When WV₅N₃ [P3m1, #156] is calculated with GGA-PBEsol, the min. optical phonon freq. at Γ (imag. as negative) is 14.23 1/cm. When BaMgHg₂Al₂ [P3̄m1, #164] is calculated with GGA-PBEsol, the min. optical phonon freq. at Γ (imag. as negative) is 40.80 1/cm. We ran HSE06 hybrid DFT on hexagonal close-packed platinum and found that its min. optical phonon freq. at Γ (imag. as negative) is -36.88 1/cm. We ran rVV10 on PbO [Pnma] and found that its min. optical phonon freq. at Γ (imag. as negative) is 15.96 1/cm. We ran HSE06 hybrid DFT on Sr2CdO3 [Imm2] (+2.4% biaxial strain in the (001) plane) and found that its min. optical phonon freq. at Γ (imag. as negative) is -50.97 1/cm. We ran HSE06 hybrid DFT on CaCu₄Sb₂ [R3̄m, #166] and found that its min. optical phonon freq. at Γ (imag. as negative) is 29.28 1/cm. We ran r2SCAN meta-GGA on PbZn₄S₂Se₃ [R3m, #160] (on the lattice of HgZn4S2Se3) and found that its min. optical phonon freq. at Γ (imag. as negative) is -32.09 1/cm. When MgAl₃ [I4/mmm, #139] (on the lattice of VAl3) is calculated with HSE06 hybrid DFT, the min. optical phonon freq. at Γ (imag. as negative) is 232.6 1/cm.